bixbyite In₂O₃, Al_In–N_O center, charge +2, spin 1/2, on the In site with 6 O at a mean 2.19 Å, about C1 symmetry, nucleus: In with 6 O at 2.10 to 2.28 Å, 3.18 Å from the atom with the most spin | r²SCAN on HSE06 geometries (remark: the isotropic part lacks core polarization) | ¹¹⁵In isotropic hyperfine constant: 52.2 MHz | anisotropic ¹¹⁵In hyperfine interaction constant b (A∥ = a + 2b): 4.48 MHz